Computed values

wurtzite-structure Al0.75Sc0.25N with 2.08% of its cation sites occupied by Lu, stress-free, one quasi-random Al35Sc12LuN48 cell | DFT-LDA | c-axis longitudinal speed of sound under open-circuit conditions: 8.79 km s⁻¹
wurtzite-structure GaN with 8.33% of its cation sites occupied by La, (0001) film at +2% biaxial strain, one quasi-random Ga44La4N48 cell | GGA-PBEsol (remark: not checked against measurements) | c-axis longitudinal speed of sound under open-circuit conditions: 7.10 km s⁻¹
wurtzite Ga0.75Sc0.25N with Y on 8.33% of the cation sites, stress-free, one quasi-random Ga32Sc12Y4N48 cell | HSE (remark: not checked against measurements) | c-axis longitudinal speed of sound under open-circuit conditions: 6.99 km s⁻¹
wurtzite-structure Al0.75Sc0.25N with 8.33% of its cation sites occupied by Y, (0001) film at +2% biaxial strain, one quasi-random Al32Sc12Y4N48 cell | r²SCAN (remark: not checked against measurements) | c-axis longitudinal speed of sound under open-circuit conditions: 8.46 km s⁻¹
wurtzite-structure AlN with 25% of its cation sites occupied by Sc, (0001) film at +1% biaxial strain, one quasi-random Al36Sc12N48 cell | DFT-LDA (remark: not checked against measurements) | c-axis longitudinal speed of sound under open-circuit conditions: 8.92 km s⁻¹
Ca-Si co-doped wurtzite Al0.67Sc0.33N with 8.33% Ca and 8.33% Si on the cation sites, stress-free, one quasi-random Al24Sc16Si4Ca4N48 cell | DFT-LDA | c-axis longitudinal speed of sound under open-circuit conditions: 8.20 km s⁻¹
wurtzite AlN with Sr on 8.33% of the cation sites and Ti on 8.33% of the cation sites, stress-free, one quasi-random Al40Sr4Ti4N48 cell | HSE | c-axis longitudinal speed of sound under open-circuit conditions: 9.50 km s⁻¹
Mg-Si co-doped wurtzite AlN with 8.33% Mg and 8.33% Si on the cation sites, stress-free, one quasi-random Al40Mg4Si4N48 cell | r²SCAN | c-axis longitudinal speed of sound under open-circuit conditions: 10.93 km s⁻¹
wurtzite-structure AlN with 16.7% of its cation sites occupied by Lu, (0001) film at +2% biaxial strain, one quasi-random Al40Lu8N48 cell | r2SCAN+rVV10 (remark: not checked against measurements) | c-axis longitudinal speed of sound under open-circuit conditions: 7.98 km s⁻¹
wurtzite-structure Al0.75Sc0.25N with 8.33% of its cation sites occupied by Lu, stress-free, one quasi-random Al32Sc12Lu4N48 cell | DFT-LDA | c-axis longitudinal speed of sound under open-circuit conditions: 7.90 km s⁻¹
Ca-Hf co-doped wurtzite AlN with 8.33% Ca and 8.33% Hf on the cation sites, stress-free, one quasi-random Al40Ca4Hf4N48 cell | GGA-PBEsol | c-axis longitudinal speed of sound under open-circuit conditions: 8.58 km s⁻¹
wurtzite-structure Al0.83Sc0.17N with 8.33% of its cation sites occupied by Ga, stress-free, one quasi-random Al36Sc8Ga4N48 cell | DFT-LDA | c-axis longitudinal speed of sound under open-circuit conditions: 9.35 km s⁻¹